HSE06 + spin-orbit coupling predicts that holes in Ba2GeO4 [P21/c] has a Seebeck coefficient at 600 K (doping 1e+18 per cm³) of 766 μV/K, a Seebeck coefficient at 600 K (doping 1e+19 per cm³) of 568 μV/K, a Seebeck coefficient at 600 K (doping 1e+20 per cm³) of 370 μV/K and a Seebeck coefficient at 600 K (doping 1e+21 per cm³) of 181 μV/K.
r2SCAN + spin-orbit coupling gives conduction electrons in YInSeS [P-6m2] (remark: The undoped crystal's own electrons and holes change the coefficient by 10 μV/K or more up to 10¹⁸ per cm³ at 900 K, and the second set's often at heavier doping and lower temperature too. Those values hang on the gap, and on giving electrons and holes the same relaxation time. r2SCAN usually makes a gap too narrow. HSE06 gives these bands a gap of 1.16 eV) a highest power factor over relaxation time (300 K) of 11 ×10¹⁰ W/(m K² s), a highest power factor over relaxation time (600 K) of 28 ×10¹⁰ W/(m K² s) and a highest power factor over relaxation time (900 K) of 49 ×10¹⁰ W/(m K² s).
PBEsol + spin-orbit coupling predicts that Ta4NbW [P4/mmm] has a plasma energy of 7.1 eV, a root mean square Fermi speed of 0.55 ×10⁶ m/s, a coupling weighted logarithmic mean phonon energy of 14 meV, a coupling weighted root mean square phonon energy of 16 meV, a lambda times mean square phonon energy of 180 meV² and a phonon energy below which half of lambda lies of 15 meV.
r²SCAN predicts that MgBeS2 [Cm] (remark: signs depend on the cell's orientation) has a piezoelectric strain coefficient (d11) of 2.7 pC/N, a piezoelectric strain coefficient (d12) of 0.3 pC/N, a piezoelectric strain coefficient (d13) of -2.4 pC/N, a piezoelectric strain coefficient (d15) of 0.5 pC/N, a piezoelectric strain coefficient (d24) of -7.5 pC/N and a piezoelectric strain coefficient (d26) of 2.9 pC/N.
r2SCAN+rVV10 gives SnTeSe4 [C2/m] (at 600 kelvin) a cubic forces at classical thermal displacements percent of harmonic of 24, a four phonon percent of heat carrying phonons scattering of 11 and a tunnelling percent of conductivity of 11.
HSE06 + spin-orbit coupling gives Ca3Ir(CN)3 [P63/m] a undoped carriers of each sign (900 K) of 5e+16 per cm³.
r2SCAN+rVV10 predicts that K4CdP2 [R-3m] (at 300 kelvin) has a lattice thermal conductivity of 1.5 W/(m K), an isotopically pure lattice thermal conductivity of 1.5 W/(m K), a lattice thermal conductivity in 100 nm grains of 1.1 W/(m K), a lattice thermal diffusivity of 1.3 mm²/s, an isochoric heat capacity of 1.13 MJ/(m³ K) and a heat capacity weighted anharmonic linewidth percent of frequency of 3.9.
HSE06 predicts that Ba(OH)I [Pnma] has an electronic permittivity of 3.35, a refractive index of 1.83, a birefringence of 0.050, a reflectance below the gap of 0.086 and an electronic polarisability of 10.3 Å³ per formula unit.